Calculated properties

We ran r2SCAN meta-GGA on Nb10Mo [No. 12] and found that its density of states within about 0.4 eV of the Fermi energy is 1.264 states/eV per atom.